{"formula": "MnP4O11", "sg": "P21/c", "xc": "r2SCAN+U", "fully spin-polarised energy range at the top of the valence band [eV]": 1.77, "onset of opposite-spin states above the bottom of the conduction band [eV]": 0.16}
{"formula": "mangangordonite (MnAl₂(PO₄)₂(OH)₂·8H₂O)", "xc": "r2SCAN+U", "fully spin-polarised energy range at the top of the valence band [eV]": 1.42, "onset of opposite-spin states above the bottom of the conduction band [eV]": 0.11}
{"formula": "Ba3Ti20O40", "sg": "C2/m", "xc": "r2SCAN+U", "fully spin-polarised energy range at the top of the valence band [eV]": 0.07, "onset of opposite-spin states above the bottom of the conduction band [eV]": 0.02}
{"formula": "K₂(PF₆)F₂", "sg": "C2/m, no. 12", "xc": "DFT-r2SCAN", "fully spin-polarised energy range at the top of the valence band [eV]": 0.48, "onset of opposite-spin states above the bottom of the conduction band [eV]": 4.96}
{"formula": "RbBa₂MnCl₈", "sg": "P1̄, no. 2", "xc": "r2SCAN+U+rVV10", "fully spin-polarised energy range at the top of the valence band [eV]": 0.03, "onset of opposite-spin states above the bottom of the conduction band [eV]": 2.51}
{"formula": "Lu2CuPo2O6(SO4)2", "sg": "P-1", "xc": "r2SCAN+U", "fully spin-polarised energy range at the top of the valence band [eV]": 0.36, "onset of opposite-spin states above the bottom of the conduction band [eV]": 1.53}
{"formula": "AmBrCl", "sg": "Pnma, no. 62", "xc": "r2SCAN+rVV10", "fully spin-polarised energy range at the top of the valence band [eV]": 3.49, "onset of opposite-spin states above the bottom of the conduction band [eV]": 0.49}
{"formula": "CsCdNpI₆", "sg": "C2, no. 5", "xc": "r2SCAN+U", "fully spin-polarised energy range at the top of the valence band [eV]": 0.69, "onset of opposite-spin states above the bottom of the conduction band [eV]": 0.14}